Computed values

C16H22La2O14P4 (space group P-1); r²SCAN+rVV10 shifted to the HSE06 gap; refractive index at long wavelengths: 1.73; electronic permittivity: 2.98; refractive index at 589 nm: 1.76; birefringence at long wavelengths: 0.203; birefringence at 589 nm: 0.228; Abbe number: 33
ZrO2 (space group Pnma); r²SCAN shifted to the HSE06 gap; refractive index at long wavelengths: 2.09; electronic permittivity: 4.37; refractive index at 589 nm: 2.13; birefringence at long wavelengths: 0.034; birefringence at 589 nm: 0.035; Abbe number: 42 [experiment: ZrO2 (phase not stated): refractive index 2.17, electronic permittivity 4.8 (refractive index squared), size of the birefringence 0.07]